Simulation summary

DFT-r2SCAN gives CsCl-type RuSi ([001], [110] shear strain component = +1.2%) (remark: without LO-TO splitting) a maximum zone-center phonon frequency (no LO-TO splitting) of 248 1/cm.